Simulation summary

C3HfMoTi (Imm2, #44)
functional: PET-OMAD-S (machine-learned potential)
E_f: -0.66 eV/atom

As3Cs4Mg2PZn2 (Fmm2, #42)
functional: GGA-PBEsol
E_f: -0.55 eV/atom

NZr3 (P6_322, #182)
functional: BEEF-vdW
E_f: -0.90 eV/atom

WMoO6 (R3m)
functional: mBEEF
E_f: -2.20 eV/atom

LiIrSe2 (P-3m1)
functional: RPA@r2SCAN
E_f: -0.74 eV/atom

Cu2HfMg (P4/mmm, #123)
functional: LDA
E_f: -0.10 eV/atom

LaSiZn (I4_1md, #109)
functional: N12
E_f: -0.70 eV/atom

CoIn2Zr6 (P-62m, #189)
functional: GGA-PBEsol
E_f: -0.30 eV/atom

Li7NaO4 (Imm2, #44)
functional: LDA
remark: doubtful: it includes the strain energy of another functional's geometry
E_f: -1.96 eV/atom

Mn3FeRu2Ni3Ga3 (Imm2)
functional: GGA-PBEsol
E_f: -0.20 eV/atom

In2Sb2Se5Te (Pm, #6)
functional: PET-MAD-S 1.6 (machine-learned potential)
remark: doubtful: it includes the strain energy of another functional's geometry
E_f: -0.41 eV/atom

Ca3Se2Te (P-3m1, #164)
functional: PBEsol+D3
E_f: -1.92 eV/atom

BeHg3Se2Te2 (Cmm2, #35)
functional: GGA-PBEsol
E_f: -0.23 eV/atom

CaF6K2Mg (Fm-3m, #225)
functional: GGA-PBEsol
E_f: -3.37 eV/atom

Al3InP3Sb (P3m1, #156)
functional: HSE
E_f: -0.45 eV/atom

NaGaH4 (F-43m)
functional: GAM
E_f: 0.02 eV/atom

NiRu3 (P-6m2, #187)
functional: TM
remark: doubtful: it includes the strain energy of another functional's geometry
E_f: 0.08 eV/atom

Mo3S3Se2Te (P3m1, #156)
functional: optB88-vdW
remark: doubtful: it includes the strain energy of another functional's geometry
E_f: -0.55 eV/atom

Ag3C6LiNa2 (R32, #155)
functional: r2SCAN+D4
remark: doubtful: it includes the strain energy of another functional's geometry
E_f: 0.37 eV/atom

AsBaLuO6Sr (F-43m, #216)
functional: GGA-PBEsol
E_f: -2.72 eV/atom

LuS4Ta (C2/c, #15)
functional: r2SCAN+SOC
remark: doubtful: it includes the strain energy of another functional's geometry
E_f: -1.53 eV/atom

AlIn2S2Se2 (C2/m, #12)
functional: MACE-MPA-0 (machine-learned potential)
E_f: -0.56 eV/atom

NbSi4V3Y4 (I-42m, #121)
functional: GGA-PBEsol
E_f: -0.62 eV/atom

CNSi2Ta4 (P-3m1, #164)
functional: HSE
remark: doubtful: it includes the strain energy of another functional's geometry
E_f: -0.63 eV/atom